Computed values

ZrBa<sub>2</sub>GeO<sub>6</sub> (Fm-3m, no. 225), on the lattice of Ba2ZrSnO6 | hybrid DFT (HSE06) | theoretical smallest direct gap 4.637 eV
Al2AsBi (I-42d) | DFT (LDA) | theoretical band gap 0.55 eV
Ca<sub>2</sub>SrTe<sub>3</sub> (P-3m1, no. 164) | GAM | theoretical band gap 1.76 eV
In<sub>3</sub>Hg<sub>2</sub>Na<sub>3</sub>Te<sub>8</sub> (P-4, no. 81) | DFT-PBEsol | formation energy -0.41 eV per atom
TiZrMg<sub>2</sub>O<sub>6</sub> (C2/m, no. 12) | SevenNet-0 (machine-learned potential) | volume 11.3 Å³ per atom
PtZrO<sub>4</sub> (I4<sub>1</sub>md, no. 109) | MS-B86bl | formation energy -1.77 eV per atom
BaHfAs2O8 (C2/m) | HSE06+BSE | binding energy of the lowest direct exciton 1.215 eV | energy of the lowest bright exciton 4.996 eV | refractive index at 589 nm with excitons 1.837
MgAgSr<sub>2</sub> (P4/mmm, no. 123) | DFT-PBEsol (remark: without LO-TO splitting) | highest zone-center phonon frequency 162 cm⁻¹
HgPbSe<sub>2</sub> (R3m, no. 160) | DFT (LDA) (remark: without LO-TO splitting) | highest zone-center phonon frequency 180 cm⁻¹
YGeS (P4/nmm, no. 129) | hybrid DFT (HSE06) | volume 20.8 Å³ per atom
InSb<sub>2</sub>Te (P-1, no. 2), -1.5% biaxial strain in the (010) plane, other dimensions held | DFT-PBEsol | mean distance to the nearest neighbour 2.920 Å | shortest distance from Sb to its first shell of neighbours 2.903 Å | longest distance from Sb to its first shell of neighbours 3.247 Å
TlAgSSe (I2<sub>1</sub>2<sub>1</sub>2<sub>1</sub>, no. 24) | MACE-MPA-0 (machine-learned potential) | shear modulus (Hill average) 9.27 GPa | Young's modulus (Hill average) 25.77 GPa | Poisson's ratio (Hill average) 0.389 | longitudinal speed of sound in a polycrystal 2.866 km/s | transverse speed of sound in a polycrystal 1.220 km/s | elastic Debye temperature 134.9 K
GaInB<sub>2</sub>N<sub>4</sub> (Amm2, no. 38), +2.4% uniaxial strain along [010] | DFT (LDA) | energy relative to the unstrained cell 5.134 meV/atom | uniaxial stress, positive in tension 7.904 GPa
Sr<sub>2</sub>BN<sub>2</sub>Br (R-3m, no. 166) | BEEF-vdW | volume 22.6 Å³ per atom
Mn2Fe2Ni (I4mm) | DFT (r2SCAN) | net magnetic moment 2.81 μB per atom
CdZn4O5 (R3m) | revPBE0+SOC | theoretical band gap 2.45 eV